| formula | space group | system | functional | remark | result |
|---|---|---|---|---|---|
| clean (010)-oriented NiSi surface (Pnma convention, b shorter than a and c) | - | surface Ni atom (bonded to 5 Si, and to I of the adsorbate; 0.1 Å above the adsorbate-free surface's top heavy atom) beside reacted TiI4 (split into I2Ti (on Ni and Si), I (on Si) and I (on Ni)), coverage 0.89 per nm² | PBEsol ΔSCF on r²SCAN+rVV10 geometries | its lab check passed, but had no case like this; the thin slab distorts; the surface is metastable, as it has a lower form; other products may be lower | core-level Ni 2p3/2 binding-energy shift (relative to the substrate's own line) -0.85 eV |
| amorphous Ga-Zn oxide (Ga:Zn = 1:2) | - | O atom (bonded to 1 Ga and 3 Zn; 3.63 Å from the defect) at interstitial H (charge -1; as a hydroxyl; nearest metals Zn at 2.5 Å, Zn at 2.6 Å, Ga at 2.7 Å, Zn at 2.7 Å and Ga at 2.7 Å) | r2SCAN | not checked against measurements; a learned potential made the glass; metals trap two of the electrons, and in HSE06 such forms are almost never as stable as charge +1; includes a lasting rearrangement of the glass; without the cell's charged background, about 0.2 eV higher per unit of positive charge; with the core hole its sign may differ | initial-state O 1s binding-energy shift (relative to its element's mean in the defect-free film) 0.49 eV; initial-state O 1s binding-energy shift (relative to the same atom without the defect) 0.06 eV |
| hexagonal wurtzite-phase CdSe, space group P6₃mc (No. 186), with Al on 6.25% of the Cd sites (1.1×10^21 cm^-3) | - | periodic array of neutral dopants, at the undoped r2SCAN+rVV10 lattice | r2SCAN | not checked against measurements | change from spin-orbit coupling in the Fermi level's depth in the band (undoped host with as many electrons in rigid bands) 0.001 eV |
| gas-phase addition MoO2Br2 + SiH3N(CH3)2 → MoO(N(CH3)2)(SiH3O)Br2 | - | - | r²SCAN-D4//ωB97X-D3(BJ) | not checked against measurements | reaction enthalpy at 298 K -89.4 kJ/mol |
| the second transition state in the aqueous cleavage of the Si-N bond of SiF3-NHSi(NH2)3 (a cluster model of silicon nitride) by acid hydrolysis with H3O⁺ | - | 3 further explicit waters, etchant at 1 mol/L, associative path; at this point: H transfer | ωB97M-V/SMD//B3LYP-D4 | - | Si-N Wiberg bond order (bond to the leaving group) 0.73; intrinsic atomic orbital charge on the central Si 1.98 e; intrinsic atomic orbital charge on the leaving N -1.19 e |
| bare InP(110) | - | etch step CHF3(g) → CHF2 (on 1 P) + F (on 1 In) (CHF3 breaking its C-F bond), 1.47 nm² cell | r²SCAN+rVV10 | not checked against measurements | adsorption energy before reaction (negative if bound) -0.36 eV; reaction energy (from the separated reactants to the product) -0.82 eV |
| atomic H adsorbed on Si-terminated C54-TiSi2(111) precovered with 1.7 C6H6 per nm² | - | 1.82 nm² cell | optB88-vdW//rev-vdW-DF2 | the same calculation in rev-vdW-DF2 missed its lab check on clean surfaces | formation energy (against H2(g)) -0.25 eV |
| reaction PtF6* → PtF5* + F* on Si-terminated PtSi(011) (axes b < a < c) precovered with 5.7 Cl per nm² | - | 1.58 nm² cell | harmonic transition-state theory on rev-vdW-DF2 | this method missed its lab check on clean surfaces' barriers; the surface itself rearranges; the layer rearranges into a higher form than its reference, and a lower one may exist; an adsorbed state may be short-lived; no saddle, as the path falls straight to the products; may be too fast, as any rise to the separated fragments isn't counted; further bonds break past the saddle | log10 of the forward rate constant in s⁻¹ (200 °C) 12.9; log10 of the forward rate constant in s⁻¹ (300 °C) 12.9; log10 of the forward rate constant in s⁻¹ (400 °C) 12.9 |
| tetragonal SrTiO3(001), SrO-ended, hydroxylated and restructured, bearing OH bridged between two Sr as well as lattice OH, with 0.8 OH nm⁻² replaced by Cl | - | 1.21 nm² cell | HSE06//r²SCAN+rVV10 | - | shift of the vacuum level from the unmodified surface (against the potential deep in the slab) 0.73 eV |
| titanium nitride TiN | Fm-3m | C interstitial migration, at rest C takes a site of N and pushes that atom out | r²SCAN+rVV10 + harmonic transition-state theory on rescaled r²SCAN geometries and vibrations | not checked against measurements; a lower path may have been missed; most of the impurity would be trapped at vacancies, so a measured diffusivity would be lower | log10 of the diffusivity in m²/s (100 °C) -33.0; log10 of the diffusivity in m²/s (400 °C) -21.4; log10 of the diffusivity in m²/s (800 °C) -16.0; activation energy of diffusion (Arrhenius slope at 400 °C) 1.92 eV; log10 of the diffusion prefactor D0 in m²/s (400 °C) -7.0 |
| WC | P-6m2 | Fe migration by the vacancy mechanism, on W's site, paired with a vacancy of W, rich limits set by the pure elements or spontaneous vacancies, ignoring other compounds | r2SCAN | this method missed its lab check; diffusion in real samples may be far faster | activation energy of diffusion with equilibrium vacancies (W-rich) 9.79 eV; activation energy of diffusion with equilibrium vacancies (C-rich) 9.32 eV |
| amorphous gallium-zinc oxide (1:1 Ga:Zn) | - | O atom (bonded to 1 Ga and 3 Zn; 3.34 Å from the defect) at interstitial H (charge -1; as a hydroxyl; nearest metals Ga at 2.5 Å, Zn at 2.6 Å, Zn at 2.8 Å, Zn at 2.8 Å and Ga at 3.1 Å) | LAK on r²SCAN geometries | such values missed their lab check; a learned potential made the glass; metals trap two of the electrons; includes a lasting rearrangement of the glass; the sign means little, as η is near 1 | quadrupole coupling C_Q of ¹⁷O 1.58 MHz |
| PtAl intermetallic | P2_13 | suspended (100)-oriented film, 1.22 nm in thickness,, 10 atomic layers, both faces Al/Pt-terminated and cut 0.92 Å above the next Al/Pt layer, with 4.2 O atoms/nm² adsorbed in an ordered layer on the top face | PBEsol on rescaled r²SCAN geometries | - | density of states at the Fermi level (per atom of the conductor) 0.229 states/(eV atom) |
| molybdenum silicide Mo3Si | Pm-3n | In diffusion by exchange with a vacancy, on Mo's site, paired with a vacancy of Mo, rich limits set by the pure elements or spontaneous vacancies, ignoring other compounds | r2SCAN | this method missed its lab check; an upper bound; diffusion in real samples may be far faster | activation energy of diffusion with equilibrium vacancies (Mo-rich) 4.13 eV; activation energy of diffusion with equilibrium vacancies (Si-rich) 3.69 eV |
| ferroelectric orthorhombic HfO2 | - | Sc incorporated on the Hf sublattice (Sc(Hf)), charge +1, spin 1, about C1 symmetry, nucleus: Hf with 7 O at 2.02 to 2.25 Å, 2.25 Å from the atom with the most spin | PBEsol on HSE06 geometries | a lower, rearranged state exists; the electron may be partly the host's own | net spin on the atom (in its Voronoi cell) -0.010 electrons |
| CH2OH adsorbed on the (0001) face of ruthenium already covered with 1.3 cyclopentadienyl ligands per square nanometer | - | 1.59 nm² cell | rev-vdW-DF2 | - | net Bader charge on the adsorbate -0.31 e; work function change on adsorption -0.18 eV; highest harmonic wavenumber of the adsorbate 3452 cm-1 |